DFT results

| formula | space group | case | theory | remark | result |
|---|---|---|---|---|---|
| low quartz (O2Si) | - | P_Si–H_i complex, charge +1, spin 1/2, about C1 symmetry, nucleus: O with 1 P at 1.55 Å and 1 Si at 1.68 Å, 1.55 Å from the atom with the most spin | r2SCAN on HSE06 geometries | this charge is never the stable one; in a test radical the isotropic part was over 25% off the all-electron value | ¹⁷O isotropic hyperfine coupling constant -28.9 MHz; axial component of the ¹⁷O hyperfine tensor, (A∥ − A_iso)/2 -20.2 MHz |
| B1 MgO | - | V_Mg–V_O complex, charge -1, spin 1/2, about C4v symmetry, nucleus: O with 6 Mg at 2.09 to 2.12 Å, 3.59 Å from the atom with the most spin, mean of 4 alike | PBEsol on HSE06 geometries | - | ¹⁷O isotropic hyperfine coupling constant -1.97 MHz; axial component of the ¹⁷O hyperfine tensor, (A∥ − A_iso)/2 -0.12 MHz; ¹⁷O NQCC 0.03 MHz; integrated spin magnetization in the atom's Voronoi volume 0.001 electrons |
| baddeleyite-type HfO2 | - | point defect N_O, charge 0, spin 1/2, on the O site with 3 Hf at a mean 2.08 Å, about C1 symmetry, nucleus: O with 3 Hf at 2.03 to 2.15 Å, 2.78 Å from the atom with the most spin | PBEsol on HSE06 geometries | this charge is never the stable one | ¹⁷O isotropic hyperfine coupling constant -10.1 MHz; axial component of the ¹⁷O hyperfine tensor, (A∥ − A_iso)/2 -7.20 MHz; ¹⁷O NQCC 0.80 MHz; integrated spin magnetization in the atom's Voronoi volume 0.045 electrons |
| wurtzite ZnO | P63mc | Sn on Zn's site, charge +1, spin 1/2, about C3v symmetry, nucleus: O with 4 Zn at 1.97 to 2.02 Å, 3.17 Å from the atom with the most spin | DFT-HSE06 | probably depends on the cell's size | ¹⁷O isotropic hyperfine coupling constant -30.9 MHz; axial component of the ¹⁷O hyperfine tensor, (A∥ − A_iso)/2 -1.52 MHz; ¹⁷O NQCC 0.28 MHz; η 0.00; integrated spin magnetization in the atom's Voronoi volume 0.016 electrons; s-projected spin magnetization within the atom's PAW sphere 0.003 electrons |
| anatase TiO2 | I41/amd | N on O's site, charge +2, spin 1/2, about Cs symmetry, nucleus: O with 3 Ti at 1.90 to 1.98 Å, 2.69 Å from the atom with the most spin, mean of 2 alike | PBEsol on HSE06 geometries | this charge is never the stable one | ¹⁷O isotropic hyperfine coupling constant -4.10 MHz; axial component of the ¹⁷O hyperfine tensor, (A∥ − A_iso)/2 -3.07 MHz; ¹⁷O NQCC -0.66 MHz; integrated spin magnetization in the atom's Voronoi volume 0.020 electrons |
| alpha-Al2O3 | R-3c | Ge on Al's site next to a vacancy of O, charge 0, spin 1/2, about C1 symmetry, nucleus: O with 3 Al at 1.84 to 1.97 Å and 1 Ge at 1.95 Å, 1.95 Å from the atom with the most spin | DFT-HSE06 | - | ¹⁷O isotropic hyperfine coupling constant -56.2 MHz; axial component of the ¹⁷O hyperfine tensor, (A∥ − A_iso)/2 -7.83 MHz; integrated spin magnetization in the atom's Voronoi volume 0.046 electrons; s-projected spin magnetization within the atom's PAW sphere 0.006 electrons; site-projected net spin of p character (PAW sphere) 0.034 electrons |
| InGaZnO4 | P2/m | Al on Ga's site next to a vacancy of Zn, Ga and Zn ordered in rows, charge -1, spin 1/2, about C1 symmetry, nucleus: O with 2 Ga at 1.87 to 2.15 Å and 2 Zn at 2.00 to 2.03 Å, 2.54 Å from the atom with the most spin | PBEsol on HSE06 geometries | this charge is never the stable one | ¹⁷O isotropic hyperfine coupling constant -2.85 MHz; axial component of the ¹⁷O hyperfine tensor, (A∥ − A_iso)/2 -12.2 MHz; ¹⁷O NQCC -2.48 MHz; integrated spin magnetization in the atom's Voronoi volume 0.073 electrons |
| HfZrO4 | Pc | C on O's site, polar orthorhombic phase, Hf and Zr in alternate (001) planes, charge +3, spin 1/2, on the O site with 2 Hf and 2 Zr at a mean 2.19 Å, about C1 symmetry, nucleus: O with 1 C at 1.39 Å, 2 Zr at 2.19 to 2.34 Å and 1 Hf at 2.25 Å, 1.39 Å from the atom with the most spin | r2SCAN on HSE06 geometries | in a test radical the isotropic part was over 25% off the all-electron value | ¹⁷O isotropic hyperfine coupling constant -18.4 MHz; axial component of the ¹⁷O hyperfine tensor, (A∥ − A_iso)/2 -13.1 MHz |
| monoclinic Ga2O3 | - | F_O–N_O complex, charge +1, spin 1/2, on the O site with 3 Ga at a mean 1.91 Å and the O site with 3 Ga at a mean 1.87 Å, about C1 symmetry, nucleus: O with 3 Ga at 1.80 to 1.97 Å, 2.88 Å from the atom with the most spin | PBEsol on HSE06 geometries | - | ¹⁷O isotropic hyperfine coupling constant -5.32 MHz; axial component of the ¹⁷O hyperfine tensor, (A∥ − A_iso)/2 -7.30 MHz; ¹⁷O NQCC 5.84 MHz; integrated spin magnetization in the atom's Voronoi volume 0.044 electrons |
| HfSiO4 | I41/amd | vacancy of Hf, charge -3, spin 1/2, about Cs symmetry, nucleus: O with 1 Si at 1.63 Å and 2 Hf at 2.11 to 2.31 Å, 2.84 Å from the atom with the most spin, mean of 2 alike | PBEsol on HSE06 geometries | this charge is never the stable one | ¹⁷O isotropic hyperfine coupling constant -2.59 MHz; axial component of the ¹⁷O hyperfine tensor, (A∥ − A_iso)/2 -4.20 MHz; ¹⁷O NQCC 2.64 MHz; integrated spin magnetization in the atom's Voronoi volume 0.025 electrons |
| cubic O3Y2 | - | point defect V_O, charge -1, spin 1/2, about C1 symmetry, nucleus: O with 4 Y at 2.21 to 2.29 Å, 4.54 Å from the atom with the most spin | PBEsol on HSE06 geometries | - | ¹⁷O isotropic hyperfine coupling constant -6.33 MHz; axial component of the ¹⁷O hyperfine tensor, (A∥ − A_iso)/2 -2.06 MHz; integrated spin magnetization in the atom's Voronoi volume 0.041 electrons |
| N2OSi2 | Cmc21, no. 36 | point defect N_O, charge +1, spin 1, about Cs symmetry, nucleus: O with 2 Si at 1.62 to 1.63 Å, 5.18 Å from the atom with the most spin, mean of 2 alike | DD-PBE0 on HSE06 geometries | HSE06, which gave the structure, may spread the hole too far | ¹⁷O isotropic hyperfine coupling constant -1.34 MHz; axial component of the ¹⁷O hyperfine tensor, (A∥ − A_iso)/2 -0.31 MHz; ¹⁷O NQCC -5.34 MHz; integrated spin magnetization in the atom's Voronoi volume 0.003 electrons |